Computed values

Crystal & System & Functional & Remark & ⁶⁹Ga isotropic hyperfine coupling [MHz] & Anisotropic part (A∥ − a_iso)/2 of the ⁶⁹Ga hyperfine interaction [MHz] \\
\hline
wurtzite gallium mononitride & interstitial titanium atom (Tiᵢ), charge +1, spin 3/2, about C3v symmetry, nucleus: Ga with 4 N at 1.92 to 1.95 Å, 4.08 Å from the atom with the most spin, mean of 3 alike & PBEsol on HSE06 geometries & the ground state is unsure; the isotropic part lacks core polarization & -0.45 & -0.53 \\